Computed values

* Y₂SmLi₃S₆ (C2/m): r2SCAN meta-GGA electron DOS effective mass 1.2 m_e, effective density of states in the conduction band at 300 K 3.4e+19 cm^-3, energy separation to the next conduction band 0.59 eV, hole effective mass 0.97 m_e, valence band DOS mass 2.6 m_e, hole effective density of states (Nv) at 300 K 1.1e+20 cm^-3
* C₂₈H₃₄Cl₄Cu₂N₄O₂ (P1): r2SCAN+rVV10 electron DOS effective mass 14 m_e, effective density of states in the conduction band at 300 K 1.3e+21 cm^-3, energy offset of the next same-spin conduction band 0.20 eV, absolute energy difference between the majority- and minority-spin conduction band edges 0.03 eV, valence band DOS mass 10 m_e, hole effective density of states (Nv) at 300 K 8.3e+20 cm^-3
* Pd₃Ca₂O₈ (C2/m): r2SCAN meta-GGA electron DOS effective mass 4.3 m_e, effective density of states in the conduction band at 300 K 2.2e+20 cm^-3, energy separation to the next conduction band 0.28 eV, hole effective mass 13 m_e, valence band DOS mass 20 m_e, hole effective density of states (Nv) at 300 K 2.2e+21 cm^-3
* TmP₅O₁₄ (C2/c): r2SCAN meta-GGA electron DOS effective mass 0.54 m_e, effective density of states in the conduction band at 300 K 1e+19 cm^-3, energy separation to the next conduction band 0.64 eV, hole effective mass 6.7 m_e, valence band DOS mass 5.0 m_e, hole effective density of states (Nv) at 300 K 2.8e+20 cm^-3
* CuInHfTe3 (Cmcm): r2SCAN+rVV10 electron DOS effective mass 0.87 m_e, effective density of states in the conduction band at 300 K 2e+19 cm^-3, energy separation to the next conduction band 0.00 eV, hole effective mass 0.29 m_e, valence band DOS mass 0.59 m_e, hole effective density of states (Nv) at 300 K 1.1e+19 cm^-3
* Tl2AsCl5 (I4mm): r2SCAN+rVV10 electron DOS effective mass 1.8 m_e, effective density of states in the conduction band at 300 K 6.1e+19 cm^-3, energy separation to the next conduction band 0.88 eV, hole effective mass 2.5 m_e, valence band DOS mass 2.6 m_e, hole effective density of states (Nv) at 300 K 1.1e+20 cm^-3
* ZrCa₂Si₄O₁₂ (P2₁/m): r2SCAN meta-GGA electron DOS effective mass 1.9 m_e, effective density of states in the conduction band at 300 K 6.7e+19 cm^-3, energy separation to the next conduction band 0.02 eV, hole effective mass 4.7 m_e, valence band DOS mass 5.5 m_e, hole effective density of states (Nv) at 300 K 3.3e+20 cm^-3
* MnSnB₂O₆ (R-3): r2SCAN+U electron DOS effective mass 0.63 m_e, effective density of states in the conduction band at 300 K 1.3e+19 cm^-3, energy offset of the next same-spin conduction band 1.37 eV, hole effective mass 6.4 m_e, valence band DOS mass 6.8 m_e, hole effective density of states (Nv) at 300 K 4.4e+20 cm^-3
* C8H12CdN10O2 (Cc): r2SCAN+rVV10 electron DOS effective mass 7.6 m_e, effective density of states in the conduction band at 300 K 5.3e+20 cm^-3, energy separation to the next conduction band 0.00 eV, hole effective mass 15 m_e, valence band DOS mass 11 m_e, hole effective density of states (Nv) at 300 K 9.2e+20 cm^-3
* CsBCl₄ (P4₂/nmc): r2SCAN+rVV10 electron DOS effective mass 0.75 m_e, effective density of states in the conduction band at 300 K 1.6e+19 cm^-3, energy separation to the next conduction band 0.64 eV, hole effective mass 2.6 m_e, valence band DOS mass 3.7 m_e, hole effective density of states (Nv) at 300 K 1.8e+20 cm^-3
* PbTl₂Te₂ (R-3m): r2SCAN+rVV10 electron DOS effective mass 1.1 m_e, effective density of states in the conduction band at 300 K 2.8e+19 cm^-3, energy separation to the next conduction band 0.39 eV, hole effective mass 0.14 m_e, valence band DOS mass 0.17 m_e, hole effective density of states (Nv) at 300 K 1.8e+18 cm^-3
* Li4BaCu3F12 (Im-3): r2SCAN meta-GGA electron DOS effective mass 45 m_e, effective density of states in the conduction band at 300 K 7.5e+21 cm^-3, energy offset of the next same-spin conduction band 0.00 eV, absolute energy difference between the majority- and minority-spin conduction band edges 3.38 eV, hole effective mass 34 m_e, valence band DOS mass 18 m_e
* CsRb3Au2P2 (Pm): r2SCAN+rVV10 electron DOS effective mass 0.42 m_e, effective density of states in the conduction band at 300 K 6.7e+18 cm^-3, energy separation to the next conduction band 0.71 eV, hole effective mass 1.8 m_e, valence band DOS mass 1.7 m_e, hole effective density of states (Nv) at 300 K 5.4e+19 cm^-3
* Bi₃Mg₂Ba₂ (C2/m): r2SCAN+rVV10 electron DOS effective mass 0.43 m_e, effective density of states in the conduction band at 300 K 7.2e+18 cm^-3, energy separation to the next conduction band 0.48 eV, hole effective mass 0.42 m_e, valence band DOS mass 0.98 m_e, hole effective density of states (Nv) at 300 K 2.4e+19 cm^-3
* C₇H₃O₂N₂Cl (P-1): r2SCAN+rVV10 electron DOS effective mass 14 m_e, effective density of states in the conduction band at 300 K 1.3e+21 cm^-3, energy separation to the next conduction band 0.00 eV, hole effective mass 3.6 m_e, valence band DOS mass 5.1 m_e, hole effective density of states (Nv) at 300 K 2.9e+20 cm^-3
* CsIO₃ (R3m): r2SCAN meta-GGA electron DOS effective mass 1.2 m_e, effective density of states in the conduction band at 300 K 3.2e+19 cm^-3, energy separation to the next conduction band 0.00 eV, hole effective mass 1.3 m_e, valence band DOS mass 1.2 m_e, hole effective density of states (Nv) at 300 K 3.4e+19 cm^-3